Within DFT-r2SCAN, SrP2O6 [P21/c] is found to have a mean Bader basin volume V_Bader of Sr of 17.5 Å³, a mean Bader basin volume V_Bader of P of 2.9 Å³ and a mean Bader basin volume V_Bader of O of 17.1 Å³. Within DFT-r2SCAN, BiMgGaS4 [Imma] is found to have a modulus of elasticity in shear of 31.5 GPa, a Young's modulus E of 82.5 GPa, a Poisson's ratio of 0.31, a density ρ of 4.58 g/cm3, an incompressibility K of 72.7 GPa and an elastic anisotropy (universal index) of 0.12. La2Pd3Zn4In [P-4m2] was studied in DFT-r2SCAN, where its interband contribution to ε2 at 0.5 eV equals 93, its interband contribution to ε2 at 0.75 eV equals 56, its interband contribution to ε2 at 1 eV equals 37, its interband contribution to ε2 at 1.25 eV equals 28, its interband contribution to ε2 at 1.5 eV equals 19 and its interband contribution to ε2 at 2 eV equals 12. Within DFT-r2SCAN, ZrCuZn [P-62m, No. 189] is found to have a real dielectric function ε1(633 nm) of -0.72 and an ε2 at 633 nm of 30. Within r2SCAN+U, RbFeP2O7 [P21/c, No. 14] is found to have a net magnetization of 0.00 μ_B/atom. Rb3Pm2AcSe6 [C2/m, No. 12] was studied in r2SCAN+rVV10, where its CBM effective mass equals 0.55 m_0. CaPtCl6 [C2/c, No. 15] was studied in r2SCAN+rVV10, where its conduction-band density-of-states effective mass equals 4.1 m_0, its CB effective density of states at 300 K equals 2.1e+20 cm^-3, its energy difference between the first and second conduction bands equals 0.06 eV, its effective mass (holes) equals 5.6 m_0, its valence band DOS mass equals 5.8 m_0 and its Nv at 300 K equals 3.5e+20 cm^-3. Within DFT-r2SCAN, La3RuIn [P21/m, No. 11] is found to have a L* (CIELAB colour) of 80, a CIELAB a* of -2, a colour coordinate b* of 3 and a chroma C* of 3.